Calculated properties

Q: What does CCSD(T)//ωB97X-D3(BJ) give for the formation of the CrOBr⁺/O⁻ ion pair in electron collisions with free CrO2Br molecules (remark: not checked against measurements; some of this molecule's thresholds have a large triples correction; spin-contaminated; a ground state's spin is unsure)?
A: The E_th (thermochemical, 0 K) is 12.42 eV.

Q: What does B2GP-PLYP-D3(BJ)//ωB97X-D3(BJ) give for the gas-phase dissociative ionization e⁻ + Zn(CH2tBu)Cl → Zn(CH2tBu)⁺ + Cl + 2 e⁻ (remark: not checked against measurements)?
A: The E_th (thermochemical, 0 K) is 11.28 eV.

Task: estimate the r2SCAN-D4//ωB97X-D3(BJ) result for the gas-phase dissociative ionization e⁻ + As(OMe)3 → As(OMe)2 + OCH3⁺ (rearranged) + 2 e⁻ (remark: not checked against measurements).
Answer: E_th (thermochemical, 0 K) 10.54 eV

Q: What does ωB97M-V//ωB97X-D3(BJ) give for the gas-phase dissociative electron attachment e⁻ + nBuSH → nPr + CH2SH⁻ (parent molecule: 1-butanethiol) (remark: not checked against measurements)?
A: The E_th (thermochemical, 0 K) is 2.95 eV.

Q: What does CCSD(T)//ωB97X-D3(BJ) give for the electron-attachment-induced cleavage of vapor-phase BH2(CO) into neutral BH(CO) and the atomic hydrogen anion (remark: not checked against measurements)?
A: The E_th (thermochemical, 0 K) is 3.17 eV.

Task: estimate the PBE0-D3(BJ)//ωB97X-D3(BJ) result for the gas-phase dissociative ionization e⁻ + FeCp(OH) → FeCp⁺ + OH + 2 e⁻ (remark: not checked against measurements).
Answer: E_th (thermochemical, 0 K) 10.99 eV

Task: estimate the PBE0-D3(BJ)//ωB97X-D3(BJ) result for the gas-phase dissociative ionization e⁻ + EtCpH → C6H7⁺ (SMILES [CH2]C1=CC=CC1) + CH3 + 2 e⁻ (parent molecule: 1-ethylcyclopentadiene).
Answer: E_th (thermochemical, 0 K) 9.79 eV

Task: estimate the PBE0-D3(BJ)//ωB97X-D3(BJ) result for the gas-phase dissociative electron attachment e⁻ + SiF(NH2)2 → Si(NH2)2 + F⁻ (remark: not checked against measurements).
Answer: E_th (thermochemical, 0 K) 1.34 eV

Q: What does B2GP-PLYP-D3(BJ)//ωB97X-D3(BJ) give for the gas-phase dissociative ionization e⁻ + SiMe2(NHMe) → SiMe2⁺ + NHMe + 2 e⁻ (remark: not checked against measurements)?
A: The E_th (thermochemical, 0 K) is 10.84 eV.

Task: estimate the ωB97M-V//ωB97X-D3(BJ) result for the gas-phase dissociative ionization e⁻ + SiF3(NH2) → SiF2(NH2)⁺ + F + 2 e⁻ (remark: not checked against measurements).
Answer: E_th (thermochemical, 0 K) 14.48 eV

Task: estimate the B2GP-PLYP-D3(BJ)//ωB97X-D3(BJ) result for the gas-phase dissociative ionization e⁻ + Fe(acac)2 → Fe(acac) + acac⁺ (rearranged) + 2 e⁻ (acac: acetylacetonato) (remark: not checked against measurements; a ground state's spin is unsure).
Answer: E_th (thermochemical, 0 K) 13.27 eV

Task: estimate the PBE0-D3(BJ)//ωB97X-D3(BJ) result for electron-impact ion-pair formation from gas-phase SnCl2(CO) producing SnCl2⁻ and CO⁺ (remark: not checked against measurements).
Answer: E_th (thermochemical, 0 K) 12.57 eV

Q: What does ωB97M-V//ωB97X-D3(BJ) give for the gas-phase dissociative electron attachment e⁻ + EtC≡CEt → CH3CH2CCCH2CH2⁻ + H (parent molecule: 3-hexyne) (remark: not checked against measurements)?
A: The E_th (thermochemical, 0 K) is 4.15 eV.

Q: What does PBE0-D3(BJ)//ωB97X-D3(BJ) give for the gas-phase dissociative ionization e⁻ + TiCl2(NMe2) → TiCl(NMe2)⁺ + Cl + 2 e⁻ (remark: not checked against measurements)?
A: The E_th (thermochemical, 0 K) is 11.53 eV.

Task: estimate the r2SCAN-D4//ωB97X-D3(BJ) result for the gas-phase ion-pair formation e⁻ + GaCl2(StBu) → GaCl(StBu)⁺ + Cl⁻ + e⁻ (remark: not checked against measurements).
Answer: E_th (thermochemical, 0 K) 7.66 eV

Task: estimate the ωB97M-V//ωB97X-D3(BJ) result for the gas-phase dissociative electron attachment e⁻ + AlCl2(OMe) → AlCl2 + OCH3⁻ (remark: not checked against measurements).
Answer: E_th (thermochemical, 0 K) 3.38 eV

Q: What does r2SCAN-D4//ωB97X-D3(BJ) give for the gas-phase dissociative ionization e⁻ + Si(allyl)(OMe)3 → Si(OMe)3 + allyl⁺ + 2 e⁻ (remark: not checked against measurements)?
A: The E_th (thermochemical, 0 K) is 11.34 eV.

Task: estimate the r2SCAN-D4//ωB97X-D3(BJ) result for electron ionization of gaseous BCl(PH3) with neutral loss of BCl to leave PH3⁺ and 2 free electrons (remark: not checked against measurements; a ground state's spin is unsure; the neutral has a lower form).
Answer: E_th (thermochemical, 0 K) 9.77 eV

Task: estimate the CCSD(T)//ωB97X-D3(BJ) result for the electron-attachment-induced cleavage of vapor-phase AlFI into neutral AlI and the atomic fluorine anion (remark: not checked against measurements).
Answer: E_th (thermochemical, 0 K) 1.37 eV

Q: What does CCSD(T)//ωB97X-D3(BJ) give for the PtF⁺ + O + 2e⁻ channel in electron ionization of gaseous PtOF (remark: not checked against measurements; a ground state's spin is unsure)?
A: The E_th (thermochemical, 0 K) is 14.25 eV.

Task: estimate the r2SCAN-D4//ωB97X-D3(BJ) result for the gas-phase dissociative electron attachment e⁻ + TiCl3(NMe2) → TiCl2(NMe2) + Cl⁻ (remark: not checked against measurements).
Answer: E_th (thermochemical, 0 K) 0.81 eV

Q: What does PBE0-D3(BJ)//ωB97X-D3(BJ) give for the gas-phase dissociative electron attachment e⁻ + ZrOBr2 → ZrBr2⁻ + O (remark: not checked against measurements; a ground state's spin is unsure)?
A: The E_th (thermochemical, 0 K) is 6.05 eV.

Q: What does r2SCAN-D4//ωB97X-D3(BJ) give for the gas-phase ion-pair formation e⁻ + Ir(NMe2) → Ir⁻ + NMe2⁺ + e⁻ (remark: not checked against measurements; a ground state's spin is unsure; the ion is taken intact, though it has a lower isomer)?
A: The E_th (thermochemical, 0 K) is 9.96 eV.

Q: What does r2SCAN-D4//ωB97X-D3(BJ) give for the gas-phase dissociative electron attachment e⁻ + SiMe2(OSiMe3)2 → (CH3)2SiOSi(CH3)2OSi(CH3)3⁻ (rearranged) + CH3 (parent molecule: octamethyltrisiloxane) (remark: not checked against measurements)?
A: The E_th (thermochemical, 0 K) is 2.72 eV.

Q: What does r2SCAN-D4//ωB97X-D3(BJ) give for the formation of the Ru(OH)2⁺/O⁻ ion pair in electron collisions with free RuO(OH)2 molecules (remark: not checked against measurements; a ground state's spin is unsure)?
A: The E_th (thermochemical, 0 K) is 12.09 eV.

Task: estimate the r2SCAN-D4//ωB97X-D3(BJ) result for the Al(OH)2⁻ + OH channel of dissociative attachment to Al(OH)3 in the gas phase (remark: not checked against measurements).
Answer: E_th (thermochemical, 0 K) 4.06 eV

Q: What does B2GP-PLYP-D3(BJ)//ωB97X-D3(BJ) give for the formation of the LuCl⁺/O⁻ ion pair in electron collisions with free LuOCl molecules (remark: not checked against measurements)?
A: The E_th (thermochemical, 0 K) is 11.15 eV.

Task: estimate the PBE0-D3(BJ)//ωB97X-D3(BJ) result for the ReO2Cl⁺ + Cl + 2e⁻ channel in electron ionization of gaseous ReO2Cl2 (remark: not checked against measurements).
Answer: E_th (thermochemical, 0 K) 13.05 eV

Task: estimate the B2GP-PLYP-D3(BJ)//ωB97X-D3(BJ) result for the gas-phase ion-pair formation e⁻ + RuH(PF3)4 → RuH(PF3)3⁺ + PF3⁻ + e⁻ (remark: not checked against measurements).
Answer: E_th (thermochemical, 0 K) 9.63 eV

Task: estimate the ωB97M-V//ωB97X-D3(BJ) result for the gas-phase ion-pair formation e⁻ + InH(NEt2) → InH⁻ + NEt2⁺ (rearranged) + e⁻ (remark: not checked against measurements).
Answer: E_th (thermochemical, 0 K) 5.87 eV

Q: What does r2SCAN-D4//ωB97X-D3(BJ) give for the gas-phase dissociative ionization e⁻ + AsF2Br → AsF2 + Br⁺ + 2 e⁻ (remark: not checked against measurements)?
A: The E_th (thermochemical, 0 K) is 14.77 eV.

Q: What does ωB97M-V//ωB97X-D3(BJ) give for the formation of the SbFCl⁺/Cl⁻ ion pair in electron collisions with free SbFCl2 molecules (remark: not checked against measurements)?
A: The E_th (thermochemical, 0 K) is 8.35 eV.